Computed values

Task: estimate the HSE result for the C_Si–N_C pair in 4H-silicon carbide (#186) (in its lowest form at each charge) (remark: not checked against measurements).
Answer: ΔE^f (q = +1, E_F = E_v, hydrostatic, ΔV/V_0 = -1.5%) -193 meV, ΔE^f (q = +1, E_F = E_v, hydrostatic, ΔV/V_0 = +1.5%) 185 meV, strain-induced shift in formation energy under -2% in-plane biaxial strain on (001), q = +1, E_F = E_VBM -281 meV, strain-induced shift in formation energy under +2% in-plane biaxial strain on (001), q = +1, E_F = E_VBM 351 meV, ΔE_form (-1% strain, uniaxial stress ∥ [100], q = +1, E_F at VBM, most stable orientation) -98 meV and ΔE_form (+1% strain, uniaxial stress ∥ [100], q = +1, E_F at VBM, most stable orientation) 40 meV

Q: What does HSE give for the N_O–Naᵢ pair in alpha-quartz silica (in its lowest form at each charge) (remark: not checked against measurements)?
A: The formation energy relative to the unstrained crystal at -1.5% hydrostatic volume strain, defect charge 0 is 70 meV, the formation energy relative to the unstrained crystal at +1.5% hydrostatic volume strain, defect charge 0 is -65 meV, the formation energy at -2% (001) biaxial strain relative to the unstrained crystal, q = 0 is 234 meV, the formation energy at +2% (001) biaxial strain relative to the unstrained crystal, q = 0 is -204 meV, the formation enthalpy change of the defect in charge state 0 with uniaxial loading along [100] to -1% strain, preferred orientation is 16 meV and the formation enthalpy change of the defect in charge state 0 with uniaxial loading along [100] to +1% strain, preferred orientation is -80 meV.

Q: What does HSE give for the Mg_Al–Si_Al pair in alpha-alumina (#167) (in its lowest form at each charge) (remark: the pair may not be bound; not checked against measurements)?
A: The ΔE^f (q = -2, E_F = E_v, hydrostatic, ΔV/V_0 = -1.5%) is 334 meV, the ΔE^f (q = -2, E_F = E_v, hydrostatic, ΔV/V_0 = +1.5%) is -338 meV, the strain-induced shift in formation energy under -2% in-plane biaxial strain on (001), q = -2, E_F = E_VBM is 672 meV, the strain-induced shift in formation energy under +2% in-plane biaxial strain on (001), q = -2, E_F = E_VBM is -1166 meV, the ΔE_form (-1% strain, uniaxial stress ∥ [100], q = -2, E_F at VBM, most stable orientation) is 106 meV and the ΔE_form (+1% strain, uniaxial stress ∥ [100], q = -2, E_F at VBM, most stable orientation) is -221 meV.

Task: estimate the HSE result for the C_O–Ga_Zr pair in monoclinic zirconia (#14) (in its lowest form at each charge) (remark: not checked against measurements).
Answer: ΔE^f (q = -3, E_F = E_v, hydrostatic, ΔV/V_0 = -1.5%) 194 meV, ΔE^f (q = -3, E_F = E_v, hydrostatic, ΔV/V_0 = +1.5%) -140 meV, strain-induced shift in formation energy under -2% in-plane biaxial strain on (001), q = -3, E_F = E_VBM 462 meV, strain-induced shift in formation energy under +2% in-plane biaxial strain on (001), q = -3, E_F = E_VBM -380 meV, change in defect formation energy at -1% strain under uniaxial stress along [100], charge state -3, Fermi level at the VBM 189 meV and change in defect formation energy at +1% strain under uniaxial stress along [100], charge state -3, Fermi level at the VBM -186 meV